Calculated properties

compound	space group	case	functional	result
Sn5Ga2La5	C2/m, no. 12	119Sn Mössbauer resonance	r²SCAN	mean isomer shift δ with respect to CaSnO3 or SnO2 1.99 mm/s
C13H19NO7	P21	-	r²SCAN+rVV10	average QTAIM atomic volume of C 7.8 Å3; average QTAIM atomic volume of H 5.3 Å3; average QTAIM atomic volume of O 15.2 Å3; average QTAIM atomic volume of N 11.7 Å3
CsSrRhF6	Imma	-	r²SCAN+SOC	r²SCAN energy gap with spin-orbit interaction 1.47 eV
ZrY2La	R3m, no. 160	-	r²SCAN	μ_0M 0.003 T; spin polarization ratio at the Fermi level 1 %